[r2SCAN] RhZn₁₃ (space group C2/m): C44 = 51.8 GPa, C55 = 44.9 GPa, C66 = 67.2 GPa, C15 = -0.2 GPa, C25 = -2.2 GPa, C35 = 16.0 GPa
[HSE06] WMoTeSe₂S (space group P3m1): computed band-gap energy = 0.00 eV
[r2SCAN] V₂SnC (space group R3̄m): volume-normalized absorption cross section of a small nanosphere in water (400–700 nm) = 14 μm²/μm³, volume-normalized absorption cross section of a small nanosphere in water (700–1350 nm) = 5.1 μm²/μm³
[r2SCAN] Hf₅Ru₄In (space group P4/mmm): computed SOC-corrected band gap = 0.00 eV
[r2SCAN] Hf2PdCu3 (space group P4mm): V_zz(Pd) = -3.95 ×10²¹ V/m², electric field gradient asymmetry η at the palladium nucleus = 0.00, Pd quadrupolar coupling magnitude = 63.0 MHz, Pd NQR frequency ν_NQR (highest line) = 18.9 MHz
[r2SCAN] KGaGeO4 (space group P31c): V_zz(K) = -1.91 ×10²¹ V/m², electric field gradient asymmetry η at the potassium nucleus = 0.00, K quadrupolar coupling magnitude = 2.78 MHz, K NQR frequency ν_NQR (highest line) = 1.39 MHz, V_zz(Ga) = 1.96 ×10²¹ V/m², electric field gradient asymmetry η at the gallium nucleus = 0.00
[r2SCAN] La₃Mg₃TlIn₂ (space group P6̄2m): number of 5d electrons per lanthanum atom in filled states = 2.2, centroid of the occupied La 5d PDOS (E_F = 0) = -1.66 eV, number of 4f electrons per lanthanum atom in filled states = 0.1, centroid of the occupied La 4f PDOS (E_F = 0) = -1.03 eV, number of 6s electrons per thallium atom in filled states = 1.5, centroid of the occupied Tl 6s PDOS (E_F = 0) = -7.19 eV
[r2SCAN] Y₅PtSe₄ (space group I4/mmm): ε_1 at 633 nm = -1.2, imaginary part of the dielectric function at 633 nm = 4.6
[r2SCAN+rVV10] RbAg₅Cl₈ (space group P1̄): E_above_hull = 40 meV atom⁻¹, cohesive energy (E_coh) = 2.81 eV per atom, mass per unit volume = 4.55 g/cm3
[r2SCAN+U] strontium molybdate(IV) (space group Ibam): V_zz(Sr) = -5.97 ×10²¹ V/m², electric field gradient asymmetry η at the strontium nucleus = 0.18, Sr quadrupolar coupling magnitude = 44.0 MHz, Sr NQR frequency ν_NQR (highest line) = 7.32 MHz, V_zz(Mo) = -8.02 ×10²¹ V/m², electric field gradient asymmetry η at the molybdenum nucleus = 0.40
[r2SCAN] IrGeAs (space group P2₁/c): ε_2^inter(3 eV) = 15, ε_2^inter(5 eV) = 16
[r2SCAN] Y₄Se₃S (space group Cmmm): ε_1 at 633 nm = -6.2, imaginary part of the dielectric function at 633 nm = 5.1
[r2SCAN with spin–orbit coupling] HgSnCl4 (space group C2/c): spin splitting of the valence band = 0.00 meV, valence-band linear Rashba/Dresselhaus spin-splitting coefficient = 0.00 eV Å, conduction-electron spin splitting = 0.00 meV, spin-splitting strength α in the conduction band = 0.00 eV Å
[r2SCAN] CrMnP (space group P6̄2m): worst-axis resistivity scaling figure of merit ρ_0 × λ = 42.7 ×10⁻¹⁶ Ω m², transport spin polarization = 7 %
[r2SCAN shifted to the HSE06 gap] LaCeO₂Te (space group I4mm): refractive index in the long-wavelength limit = 2.26, electronic contribution to the dielectric constant = 5.13, refractive index at 589 nm = 2.34, Δn (long-wavelength limit) = 0.100, optical anisotropy Δn (589 nm) = 0.113, reciprocal dispersive power = 20
[r2SCAN] CaScF5 (space group Immm): B/G = 2.46, speed of longitudinal sound waves = 6.59 km/s, transverse sound velocity = 3.38 km/s, average sound speed v_avg = 3.79 km/s, Debye temperature θ_D = 448 K, κ_ph,min = 1.2 W/mK
[r2SCAN+rVV10] Li₃UTe₄ (space group P2/c): average electron effective mass = 7.60 m_0
[r2SCAN] Mg4PtZn2 (space group R-3m): plasma energy = 5.60 eV, square root of the mean-square Fermi velocity = 8.82 ×10⁵ m/s, product of electrical resistivity ρ and carrier mean free path λ = 15.0 ×10⁻¹⁶ Ω m², ħω_p,min = 4.68 eV, largest principal plasma frequency = 6.01 eV, best-axis ρλ = 13.5 ×10⁻¹⁶ Ω m²
[r2SCAN] Sc₂Ru₁₂Si₇ (space group P6̄): electronic density of states at the Fermi level N(E_F) = 0.92 per eV per atom
[r2SCAN] WFe5 (space group P4/mmm): worst-axis resistivity scaling figure of merit ρ_0 × λ = 11.2 ×10⁻¹⁶ Ω m², transport spin polarization = 20 %
[r2SCAN+rVV10] CoPdSe₄ (space group P2/m): volume-normalized absorption cross section of a small nanosphere in water (400–700 nm) = 14 μm²/μm³, volume-normalized absorption cross section of a small nanosphere in water (700–1350 nm) = 4.5 μm²/μm³
[r2SCAN] LaCu2Zn5 (space group Immm): number of 3d electrons per zinc atom in filled states = 10, centroid of the occupied Zn 3d PDOS (E_F = 0) = -7.35 eV
[r2SCAN] Rh₇Ir (space group Fm3̄m) (remark: metallic, and in good metals electrons carry most of the heat): electronic heat conductivity λ_e at 300 K by the Wiedemann–Franz–Lorenz law = 130 W/mK, B/G = 1.73, speed of longitudinal sound waves = 6.17 km/s, transverse sound velocity = 3.52 km/s, average sound speed v_avg = 3.91 km/s, Debye temperature θ_D = 486 K, κ_ph,min = 1.3 W/mK
[r2SCAN] Ta6Ru5Rh (space group C2/m): avg. Im ε_inter for λ from 800 to 2500 nm = 38
[r2SCAN] Nb₂Co₃Ir₃ (space group P6̄m2): PDOS(E_F) of niobium 4d orbitals per eV per atom of Nb = 0.36, PDOS(E_F) of cobalt 3d orbitals per eV per atom of Co = 0.58, PDOS(E_F) of iridium 5d orbitals per eV per atom of Ir = 0.27
[r2SCAN] YRu₃Si₂ (space group P6/mmm): average spin moment per Ru atom including induced moments = 0.32 μ_B
[r2SCAN+rVV10] orthorhombic molybdenum hexafluoride: electron effective mass along [010] = 14 m_0, m_e* along a = 17 m_0, electron mass parallel to the c-axis = 19 m_0
[r2SCAN] Ba₆Ru₃O₁₂Cl₂ (space group P3̄m1): m_h (∥ ab) = 19 m_0
[r2SCAN] CaNiSb (space group Pnma): C11 = 121 GPa, C12 = 38.1 GPa, C13 = 49.6 GPa, C22 = 154 GPa, C23 = 60.2 GPa, C33 = 125 GPa
[r2SCAN+U] Yb₂VF₈ (space group P1̄): V/N = 13.1 Å^3/atom
[r2SCAN] FeOTe (space group Pmma): Weiss temperature θ_W = -603 K
[r2SCAN] CaGaSi (space group P6̄m2): shortest Ga–Si bond length = 2.37 Å, shortest Ca–Ga bond length = 3.23 Å